PBE run on PbGe₂SiO₈ (C2), +1% uniaxial strain along [100] finished: strain energy per atom = 0.001 meV atom⁻¹, uniaxial stress (+ tensile, − compressive) = 0.199 GPa
GFN1-xTB (tight binding) run on delta′-Ti2N (I41/amd), +1.5% biaxial strain in the (001) plane, other dimensions held finished: strain energy per atom = 8.301 meV atom⁻¹, average in-plane stress (tensile positive) = 6.047 GPa
GFN1-xTB (tight binding) run on HfTi₃O₈ (C222), +1.5% uniaxial strain along [100] finished: strain energy per atom = 1.206 meV atom⁻¹, uniaxial stress (+ tensile, − compressive) = 2.405 GPa
GFN1-xTB (tight binding) run on Ga₃P₂As (Cc), -3% biaxial strain in the (001) plane, other dimensions held finished: strain energy per atom = 21.82 meV atom⁻¹, average in-plane stress (tensile positive) = -5.525 GPa
PET-OMat-S (machine-learned potential) run on GaAl₄Sb₅ (Cm), +1.2% biaxial strain in the (100) plane finished: strain energy per atom = 2.522 meV atom⁻¹, average in-plane stress (tensile positive) = 1.121 GPa
LDA run on rutile TiO₂ (P4₂/mnm), +1.2% biaxial strain in the (001) plane finished: strain energy per atom = 3.473 meV atom⁻¹, average in-plane stress (tensile positive) = 4.651 GPa
SevenNet-0 (machine-learned potential) run on β-LiVAsO₅, +0.75% uniaxial strain along [100] finished: strain energy per atom = 0.092 meV atom⁻¹, uniaxial stress (+ tensile, − compressive) = 0.314 GPa
MACE-MPA-0 (machine-learned potential) run on OsRuB4 (Pmm2), +1% biaxial strain in the (001) plane finished: strain energy per atom = 3.116 meV atom⁻¹, average in-plane stress (tensile positive) = 5.390 GPa